Calculations on N on O's site in HfSiO4 (space group I41/amd) (charge 0, spin 1/2, about Cs symmetry, nucleus: O with 1 Si at 1.62 Å and 2 Hf at 2.11 to 2.28 Å, 2.85 Å from the atom with the most spin, mean of 2 alike) with HSE06 hybrid DFT yield an isotropic ¹⁷O hyperfine constant A$_{iso}$ of -2.44 MHz, an anisotropic ¹⁷O hyperfine coupling constant b (A∥ = a + 2b) of -1.70 MHz, a ¹⁷O C$_{Q}$ of -2.88 MHz, a η of 0.87, a spin density integrated over the atom's Voronoi cell of 0.008 electrons and a p-orbital spin population in the atom's PAW sphere of 0.007 electrons. Calculations on Al$_{8}$Mo$_{3}$ (space group C2/m) (stoichiometric, monoclinic cell with β = 101°) with RPBE + transition-state theory with r2SCAN vibrations (remark: the same calculation in r2SCAN missed its lab check on diffusion in compounds; a lower path may exist) yield an activation energy for net-transport (not tracer) diffusion of Al along the a axis at 300 °C of 2.94 eV, a log10 of the mass-transport (non-tracer) diffusion coefficient of Al along the a axis in cm²/s at 100 °C of -40.5, a log10 of the mass-transport (non-tracer) diffusion coefficient of Al along the a axis in cm²/s at 300 °C of -26.6 and a log10 of the mass-transport (non-tracer) diffusion coefficient of Al along the a axis in cm²/s at 400 °C of -22.8. With r2SCAN-D4//ωB97X-D3(BJ), we obtain for the gas-phase dissociative electron attachment e⁻ + AlMe3 → AlMe2⁻ + CH3 (remark: not checked against measurements) a thermodynamic threshold energy at 0 K of 2.53 eV. With ωB97M(2)//PBE0-D3(BJ), we obtain for the gas-phase reaction SiH2(NHtBu)2 + NH3 → SiH2(NH2)(NHtBu) + tBuNH2 (remark: not checked against measurements) a reaction enthalpy at 298 K of 2.6 kJ/mol. Calculations on wurtzite Al0.67Sc0.33N with Lu on 16.7% of the cation sites (stress-free, one quasi-random Al24Sc16Lu8N48 cell) with DFT (PBEsol) (remark: the same calculation in r2SCAN+rVV10 missed its lab check) yield a basal-plane high-frequency permittivity ε$_{∞}$,11, 3 ∥ c of 5.85 and a high-frequency dielectric constant parallel to the c axis of 6.23. With LAK on r2SCAN geometries, we obtain for an O atom (bonded to 2 In and 2 Zn at 1.95 to 2.49 Å) in a-InZnO (In:Zn = 1:1) (quenched sample no. 4, free of defects) (remark: such values missed their lab check; a learned potential made the glass) a ¹⁷O quadrupolar coupling constant C_Q of -2.73 MHz. With r2SCAN meta-GGA, we obtain for an O atom (bonded to 3 In and 1 Ga; 3.30 Å from the defect) at an O vacancy (charge 0; the missing O was bonded to 2 In and 1 Ga; nearest metals Ga at 1.6 Å, In at 1.9 Å, In at 2.6 Å, In at 3.5 Å and In at 3.7 Å) in a-InGaZnO (In:Ga:Zn = 3:1:1) (remark: not checked against measurements; a learned potential made the glass; it may ionize in a larger cell; with the core hole its sign may differ) a ΔE$_{B}$(O 1s, initial state) with respect to the pristine-film O average of 0.37 eV and a change in the atom's initial-state O 1s binding energy on introducing the defect of -0.19 eV. With HSE06+rVV10 on r2SCAN+rVV10 geometries, we obtain for one Sb atom on substrate-free graphene with a V$_{6}$ hole (one C6 ring removed) and one F attached to each of its 6 rim atoms (remark: the same calculation in r2SCAN+rVV10 missed its lab check; the highest hop lies on one face, not in the crossing) a transition-state energy for penetration relative to the free atom of 1.72 eV and an energy relative to an adatom on the pristine sheet at the transition state for passing through of 1.91 eV.